At the r²SCAN level, the neutral calcium vacancy in hexagonal Ca1 Hf3 N4 in P6<sub>3</sub>/mmc, no. 194 (48-atom host supercell) shows an average outward relaxation of the first-neighbor shell around the defect of 0.100 Å and a max. displacement of host atoms of 0.103 Å.

According to optPBE-vdW, a sheet of Zr3TaTe8 in R-3m (2 layers) has a theoretical E<sub>g</sub> of 0.00 eV.

According to rVV10, a sheet of Nb3VTe8 in R-3m (3 layers) (remark: not the ground state) has a net magnetization of 0.21 Bohr magnetons per atom.

According to optPBE-vdW, a neutral C interstitial in Y2AuIn8 in P4/mmm (33-atom cell) has a D(E) averaged from about 0.4 eV below to about 0.4 eV above E<sub>F</sub> of 0.422 states/eV per atom.